Simulation summary

MACE-MPA-0+D3(BJ) (machine-learned potential) predicts that YNbO4 in P2/c has a Hill shear modulus of 62.79 GPa, a polycrystalline Young's modulus (Hill) of 165.4 GPa, a Poisson's ratio νH in the Hill approximation of 0.318, a speed of sound (longitudinal, polycrystalline) of 6.561 km s⁻¹, a S-wave velocity of the polycrystalline material of 3.392 km s⁻¹ and an elastic Debye temperature θD of 487.6 K.

DFT (PBEsol) gives neutral Hf on the Ta site (Hf_Ta) in HfTa2NbC4 in C2/m (calculated in a cell of 32 atoms) an electronic density of states near the Fermi level (within about 0.4 eV) of 0.292 states/eV per atom.

DFT (PBEsol) predicts that neutral Nb on the Ti site (Nb_Ti) (next to 12 Co, 2 Nb and 2 Ti) in Ti2NbCo8Al in Pmm2 (24-atom supercell, elemental reference states) has a formation energy E_f of 0.51 eV.

DFT (PBEsol) predicts that a neutral Ta interstitial in Li3TaO4 in Pmn21 (32-atom cell) has a net spin magnetic moment per cell of 1 μB.

DFT (PBE) predicts that the (11-20) face of In4AlP2As3 in R3m (4.2 Å thick layer) has a computed electronic band gap of 1.77 eV.

DFT (PBE) gives an Al dopant on a Si site (Al_Si) in ringwoodite (Mg2SiO4) (1 of 8 replaced) a unit-cell parameter a of 8.178 angstrom, a ⟨d⟩ from the doped site to its 4 NNs of 1.812 angstrom and a volumetric strain based on volume per atom of 1.079 %.

DFT (PBEsol) gives NiCu2 in Immm (remark: doubtful) an electronic density of states near the Fermi level (within about 0.2 eV) of 0.558 states/eV per atom.

DFT (PBEsol) gives the (10-10) face of TiNbRu4Al2 in R-3m (5.0 Å thick layer) a surface energy of 3.01 J/m^2.

DFT (PBEsol) gives In3Al2PAs4 in Cm a unit-cell parameter a of 7.203 angstrom, a b of 4.158 angstrom and a unit-cell edge length c of 17.17 angstrom.

DFT-LDA gives zinc-blende MgO a Hill shear modulus of 47.23 GPa, a polycrystalline Young's modulus (Hill) of 126.6 GPa, a C11 of 158.1 GPa, a C12 of 118.8 GPa and a C44 of 83.71 GPa. When MgO (cubic, Fm-3m) is measured, the Young's modulus is 300 GPa (polycrystal, 293 K). When MgO (periclase, Fm-3m) is measured, the shear modulus is 129.4 GPa (298 K, Voigt-Reuss-Hill average).

DFT (PBE) predicts that TiCoNiSi6 in P3m1 has a unit-cell parameter a of 3.693 angstrom and a unit-cell edge length c of 10.86 angstrom.

DFT (PBE) predicts that the (001) face of tetragonal BaWO4 (12.9 Å thick layer) has a surface energy of 0.34 J/m^2.